First-principles data

- PtCoFe [P3m1]: PBEsol ħω_p,c 5.090 eV, product of resistivity and electron mean free path, averaged over directions 6.664 10⁻¹⁶ Ω m², basal-plane resistivity scaling figure of merit (ρ0λ) 5.551 10⁻¹⁶ Ω m², ρ0λ along c 11.12 10⁻¹⁶ Ω m²
- MoZrTi2C4 [C2/m], -0.5% biaxial strain parallel to (001): LDA electronic DOS in a window of about ±0.2 eV centered on the Fermi energy 0.329 states/eV per atom, energy difference ΔE with respect to the unstrained lattice 1.057 meV/atom, average of the two in-plane principal stresses (tension taken as positive) -3.296 GPa
- Ni2CoFe2 [R-3m], +1.5% biaxial strain parallel to (0001): MACE-MPA-0 (machine-learned potential) energy difference ΔE with respect to the unstrained lattice 5.611 meV/atom, average of the two in-plane principal stresses (tension taken as positive) 5.057 GPa
- VTiC2 [P4/mmm]: RPBE E_form -0.65 eV per atom
- ZnNi9Co2O16 [P-4m2]: PBE+U maximum spin magnetic moment on a single atom 3.030 μB
- MnNi [P-6m2]: SCAN (remark: not the ground state; doubtful) electronic DOS in a window of about ±0.2 eV centered on the Fermi energy 1.321 states/eV per atom, mean carrier speed at the Fermi energy 2.894 10⁵ m/s
- ZnCdSe2 [P3m1]: PET-OMat-S+D3(BJ) (machine-learned potential) bulk elastic modulus 55 GPa
- RhRu [P2/m]: PBE E_form 0.00 eV per atom
- Ga3P2As [Cm], ordered Cm structure: PBE E_form -0.39 eV per atom
- NbWSn2S8 [Cm], +2% uniaxial strain along [100]: PBE+D3(BJ) lattice parameter a 12.50 Å, lattice constant b 6.827 Å, length of lattice vector c 6.233 Å, crystal density 5.156 g/cm³, average distance from each atom to its closest neighbor 2.446 Å, shortest bond length from W to its first coordination sphere 2.365 Å
- Ru4PtCu4Al3 [Cm], -2% biaxial strain in the (001) plane: MACE-MPA-0 (machine-learned potential) energy difference ΔE with respect to the unstrained lattice 9.858 meV/atom, average of the two in-plane principal stresses (tension taken as positive) -6.148 GPa
- Co2FeMn [P2/m], +2.4% biaxial strain parallel to (010): LDA electronic DOS in a window of about ±0.2 eV centered on the Fermi energy 0.933 states/eV per atom, mean carrier speed at the Fermi energy 2.861 10⁵ m/s, spin polarisation in the vicinity of the Fermi level -11.62 %, maximum spin magnetic moment on a single atom 2.841 μB
- Cd4MgZnSe2Te4 [P3m1]: HSE06@PBE calculated minimum vertical band gap 1.266 eV
- Sn2Fe6Zr3C [P-3m1]: revPBE (remark: doubtful: it includes the strain energy of another functional's geometry) E_form 0.32 eV per atom
- monoclinic Ga2O3, +2% uniaxial strain parallel to [010]: GFN1-xTB (tight binding) energy difference ΔE with respect to the unstrained lattice 1.970 meV/atom, uniaxial stress σ (positive in tension) 2.823 GPa
- Zn2MgSe3 [Imm2], +1.5% uniaxial strain parallel to [001]: PBEsol CBM effective mass 0.12 m₀
- Ti2CN [R-3m]: GFN1-xTB (tight binding) ΔE vs. P-3m1 order -16.53 meV/atom
- Cs6OBr4 [R-3c], -2.25% biaxial strain in the (10-10) plane: PBEsol energy difference ΔE with respect to the unstrained lattice 3.429 meV/atom, average of the two in-plane principal stresses (tension taken as positive) -0.573 GPa
- Y4P2Se3 [P-6m2]: LDA average volume per atom 25.2 Å3/atom
- Cu2YPS2 [I4/mmm]: PBE calculated band-gap energy 0.00 eV
- Ni2Fe [Cmcm]: MACE-MPA-0 (machine-learned potential) polycrystalline shear wave velocity 3.238 km s⁻¹, θD from the mean sound velocity 479.8 K
- Co2IrSi6 [P-3m1]: PBEsol average volume per atom 13.4 Å3/atom
- Cd4SeSTe2 [Pm], +2.4% biaxial strain in (001), no Poisson relaxation: HSE06 calculated minimum vertical band gap 0.539 eV
- TiSiO4 [F-43m]: PBE bulk elastic modulus 111 GPa
- PtCoFe2 [Pmmm], using the Fe2CoNi cell parameters: PBEsol total magnetic moment per atom 1.29 μB per atom
- FeLiCs2F6 [P-3m1]: PBE crystal density 4.018 g/cm³, average distance from each atom to its closest neighbor 2.224 Å, lattice parameter a 6.376 Å, length of lattice vector c 5.196 Å, mean Cs-site bond distance (CN = 12) 3.286 Å
- Zr2FeCuF11 [C2/m]: PBE+U total magnetic moment per atom 0.27 μB per atom
- GeSbSe [Pnna]: PET-OMAD-S+D3(BJ) (machine-learned potential) frequency of the lowest Γ-point optical mode (negative values denote imaginary frequencies) 21.10 cm⁻¹
- InVC2 [P3m1]: PET-MAD-S 1.6 (machine-learned potential) average volume per atom 13.8 Å3/atom
- Al4GaBN6 [Cm], external pressure of 6 GPa: PBE first-shell N bond distance (max.) 1.953 Å, volumetric change -2.756 %
- LaH2F [P4/mmm]: PET-MAD-S 1.6 (machine-learned potential) average volume per atom 25.7 Å3/atom
- Ni2SiAs [Pmn2_1]: PBE crystal density 6.885 g/cm³, average distance from each atom to its closest neighbor 2.334 Å, lattice parameter a 3.455 Å, lattice constant b 5.288 Å, length of lattice vector c 5.818 Å, mean Si-site bond distance (CN = 8) 2.483 Å